Computed values

crystal; symmetry; observed; method; result
Ba₄MnTaO₈ (barium manganese tantalum oxide); Cmmm, No. 65; -; r2SCAN+U shifted to the HSE06 gap; "refractive index in the long-wavelength limit 2.02; optical dielectric constant 4.09; optical constant n at 589 nm 2.08; Δn (long-wavelength limit) 0.070; birefringence (λ = 589 nm) 0.071; Abbe no. 23"
C₂₀H₁₈B₂N₂O₁₂; P1̄, No. 2; -; r2SCAN+rVV10 shifted to the HSE06 gap; "refractive index in the long-wavelength limit 1.75; optical dielectric constant 3.07; optical constant n at 589 nm 1.80; Δn (long-wavelength limit) 0.427; birefringence (λ = 589 nm) 0.474; Abbe no. 23"
TaRbTeO₆; P3̄1c, No. 163; -; r2SCAN shifted to the HSE06 gap; "refractive index in the long-wavelength limit 1.79; optical dielectric constant 3.19; optical constant n at 589 nm 1.82; Δn (long-wavelength limit) 0.111; birefringence (λ = 589 nm) 0.124; Abbe no. 34"
K3CeF7; Cm; -; r2SCAN shifted to the HSE06 gap; "refractive index in the long-wavelength limit 1.45; optical dielectric constant 2.12; optical constant n at 589 nm 1.47; Δn (long-wavelength limit) 0.011; birefringence (λ = 589 nm) 0.012; Abbe no. 41"
Li2P2Se6; C2/m; -; r2SCAN shifted to the HSE06 gap; "refractive index in the long-wavelength limit 2.62; optical dielectric constant 6.86; optical constant n at 589 nm 3.04; Δn (long-wavelength limit) 0.351; birefringence (λ = 589 nm) 0.472; direct absorption edge (α = 1 μm⁻¹) 2.25 eV"
AuTl₂AsBr₆; P1, No. 1; -; r2SCAN+rVV10 shifted to the HSE06 gap; "refractive index in the long-wavelength limit 2.37; optical dielectric constant 5.64; optical constant n at 589 nm 2.55; Δn (long-wavelength limit) 0.134; birefringence (λ = 589 nm) 0.169; direct absorption edge (α = 1 μm⁻¹) 3.15 eV"
ZnPO₃F; P1̄, No. 2; -; r2SCAN shifted to the HSE06 gap; "refractive index in the long-wavelength limit 1.52; optical dielectric constant 2.32; optical constant n at 589 nm 1.53; Δn (long-wavelength limit) 0.039; birefringence (λ = 589 nm) 0.040; Abbe no. 76"
Fr₃CoO₃ (francium cobalt oxide); P2₁/m, No. 11; -; r2SCAN+U+rVV10 shifted to the HSE06 gap; "refractive index in the long-wavelength limit 1.88; optical dielectric constant 3.55; optical constant n at 589 nm 1.94; Δn (long-wavelength limit) 0.151; birefringence (λ = 589 nm) 0.186; Abbe no. 20"
K₃RuO₃ (potassium ruthenium oxide); Cmcm, No. 63; -; r2SCAN shifted to the HSE06 gap; "refractive index in the long-wavelength limit 1.84; optical dielectric constant 3.39; optical constant n at 589 nm 1.92; Δn (long-wavelength limit) 0.102; birefringence (λ = 589 nm) 0.135; direct absorption edge (α = 1 μm⁻¹) 2.54 eV"
Li₇Co₃Mn₂O₁₂ (lithium cobalt manganese oxide); C2/m, No. 12; -; r2SCAN+U shifted to the HSE06 gap; "refractive index in the long-wavelength limit 2.21; optical dielectric constant 4.88; optical constant n at 589 nm 2.30; Δn (long-wavelength limit) 0.173; birefringence (λ = 589 nm) 0.196; Abbe no. 18"
Li₃BiS₃ (lithium bismuth sulfide); R3̄, No. 148; -; r2SCAN shifted to the HSE06 gap; "refractive index in the long-wavelength limit 2.54; optical dielectric constant 6.44; optical constant n at 589 nm 2.76; Δn (long-wavelength limit) 0.047; birefringence (λ = 589 nm) 0.048; Abbe no. 8.8"
BaCd₂P₂ (barium cadmium phosphide); P3̄m1, No. 164; -; r2SCAN+rVV10 shifted to the HSE06 gap; "refractive index in the long-wavelength limit 3.14; optical dielectric constant 9.88; optical constant n at 589 nm 3.81; Δn (long-wavelength limit) 0.064; birefringence (λ = 589 nm) 0.015; direct absorption edge (α = 1 μm⁻¹) 1.61 eV"
Ba₃Pt₂ZrO₉ (barium platinum zirconium oxide); P6₃/mmc, No. 194; -; r2SCAN shifted to the HSE06 gap; "refractive index in the long-wavelength limit 2.20; optical dielectric constant 4.85; optical constant n at 589 nm 2.27; Δn (long-wavelength limit) 0.081; birefringence (λ = 589 nm) 0.094; Abbe no. 25"
hexagonal Y₂O₂S; P3̄m1, No. 164; refractive index = 2.15; r2SCAN shifted to the HSE06 gap; "refractive index in the long-wavelength limit 2.15; optical dielectric constant 4.62; optical constant n at 589 nm 2.20; Δn (long-wavelength limit) 0.001; birefringence (λ = 589 nm) 0.000; Abbe no. 29"
Cs₃MnCl₇ (cesium manganese chloride); P4/mbm, No. 127; -; r2SCAN+U+rVV10 shifted to the HSE06 gap; "refractive index in the long-wavelength limit 1.90; optical dielectric constant 3.59; optical constant n at 589 nm 2.05; Δn (long-wavelength limit) 0.027; birefringence (λ = 589 nm) 0.003; direct absorption edge (α = 1 μm⁻¹) 1.97 eV"
Li₃BN₂; P4₂/mnm, No. 136; -; r2SCAN shifted to the HSE06 gap; "refractive index in the long-wavelength limit 1.92; optical dielectric constant 3.67; optical constant n at 589 nm 1.96; Δn (long-wavelength limit) 0.112; birefringence (λ = 589 nm) 0.119; Abbe no. 28"
La(OH)S; P21/m; -; r2SCAN shifted to the HSE06 gap; "refractive index in the long-wavelength limit 2.11; optical dielectric constant 4.44; optical constant n at 589 nm 2.19; Δn (long-wavelength limit) 0.182; birefringence (λ = 589 nm) 0.220; Abbe no. 18"
KMn₂InCl₈ (potassium manganese indium chloride); C2/m, No. 12; -; r2SCAN+U+rVV10 shifted to the HSE06 gap; "refractive index in the long-wavelength limit 1.77; optical dielectric constant 3.14; optical constant n at 589 nm 1.81; Δn (long-wavelength limit) 0.041; birefringence (λ = 589 nm) 0.047; Abbe no. 30"
Rb₃CrH₆ (rubidium chromium hydride); Fm3̄m, No. 225; -; r2SCAN shifted to the HSE06 gap; "refractive index in the long-wavelength limit 1.68; optical dielectric constant 2.81; optical constant n at 589 nm 1.71; Abbe no. 32; direct absorption edge (α = 1 μm⁻¹) 5.07 eV; theoretical absorption onset energy minus bandgap 0.22 eV"
K₃Sr₂PaO₆ (potassium strontium protactinium oxide); C2/m, No. 12; -; r2SCAN shifted to the HSE06 gap; "refractive index in the long-wavelength limit 1.76; optical dielectric constant 3.08; optical constant n at 589 nm 1.78; Δn (long-wavelength limit) 0.044; birefringence (λ = 589 nm) 0.047; Abbe no. 44"
CuSr₂O₂IBr; I4mm, No. 107; -; r2SCAN+rVV10 shifted to the HSE06 gap; "refractive index in the long-wavelength limit 2.11; optical dielectric constant 4.47; optical constant n at 589 nm 2.32; Δn (long-wavelength limit) 0.247; birefringence (λ = 589 nm) 0.480; direct absorption edge (α = 1 μm⁻¹) 2.57 eV"
GaFeSbO₆; C2/c, No. 15; -; r2SCAN+U shifted to the HSE06 gap; "refractive index in the long-wavelength limit 2.43; optical dielectric constant 5.93; optical constant n at 589 nm 3.29; Δn (long-wavelength limit) 0.917; birefringence (λ = 589 nm) 2.441; direct absorption edge (α = 1 μm⁻¹) 1.85 eV"
K₂B₂Se₇; C2/c, No. 15; -; r2SCAN+rVV10 shifted to the HSE06 gap; "refractive index in the long-wavelength limit 2.30; optical dielectric constant 5.30; optical constant n at 589 nm 2.45; Δn (long-wavelength limit) 0.426; birefringence (λ = 589 nm) 0.566; Abbe no. 9.9"
BaBr₂O₆; C2/c, No. 15; -; r2SCAN shifted to the HSE06 gap; "refractive index in the long-wavelength limit 1.75; optical dielectric constant 3.05; optical constant n at 589 nm 1.78; Δn (long-wavelength limit) 0.123; birefringence (λ = 589 nm) 0.130; Abbe no. 39"
C₁₀H₁₁ClCuN₄O; P1̄, No. 2; -; r2SCAN+rVV10 shifted to the HSE06 gap; "refractive index in the long-wavelength limit 1.75; optical dielectric constant 3.07; optical constant n at 589 nm 1.79; Δn (long-wavelength limit) 0.257; birefringence (λ = 589 nm) 0.291; Abbe no. 26"
CsNaSnF₆ (cesium sodium tin fluoride); P312, No. 149; -; r2SCAN shifted to the HSE06 gap; "refractive index in the long-wavelength limit 1.37; optical dielectric constant 1.88; optical constant n at 589 nm 1.38; Δn (long-wavelength limit) 0.002; birefringence (λ = 589 nm) 0.001; Abbe no. 85"
RbSrMoF₆ (rubidium strontium molybdenum fluoride); Imma, No. 74; -; r2SCAN+U shifted to the HSE06 gap; "refractive index in the long-wavelength limit 1.50; optical dielectric constant 2.26; optical constant n at 589 nm 1.51; Δn (long-wavelength limit) 0.024; birefringence (λ = 589 nm) 0.025; Abbe no. 63"
Fe₇Sb₁₀O₁₈Cl₈; P1̄, No. 2; -; r2SCAN+U+rVV10 shifted to the HSE06 gap; "refractive index in the long-wavelength limit 2.08; optical dielectric constant 4.33; optical constant n at 589 nm 2.16; Δn (long-wavelength limit) 0.071; birefringence (λ = 589 nm) 0.087; direct absorption edge (α = 1 μm⁻¹) 3.33 eV"
BiAsTe₃; P2₁/m, No. 11; -; r2SCAN+rVV10 shifted to the HSE06 gap; "refractive index in the long-wavelength limit 5.01; optical dielectric constant 25.1; optical constant n at 589 nm 5.40; Δn (long-wavelength limit) 0.728; birefringence (λ = 589 nm) 1.497; direct absorption edge (α = 1 μm⁻¹) 1.17 eV"
C₁₂H₇FeNO₃S₃; P2₁, No. 4; -; r2SCAN+rVV10 shifted to the HSE06 gap; "refractive index in the long-wavelength limit 2.16; optical dielectric constant 4.65; Δn (long-wavelength limit) 0.733; birefringence (λ = 589 nm) 2.140; direct absorption edge (α = 1 μm⁻¹) 1.58 eV; theoretical absorption onset energy minus bandgap 0.09 eV"
Fr2KLuCl6; Fm-3m; -; r2SCAN+rVV10 shifted to the HSE06 gap; "refractive index in the long-wavelength limit 1.68; optical dielectric constant 2.81; optical constant n at 589 nm 1.70; Abbe no. 46; direct absorption edge (α = 1 μm⁻¹) 6.56 eV; theoretical absorption onset energy minus bandgap 0.12 eV"
Cs4KF5; I4/m; -; r2SCAN shifted to the HSE06 gap; "refractive index in the long-wavelength limit 1.50; optical dielectric constant 2.26; optical constant n at 589 nm 1.51; Δn (long-wavelength limit) 0.000; birefringence (λ = 589 nm) 0.000; Abbe no. 77"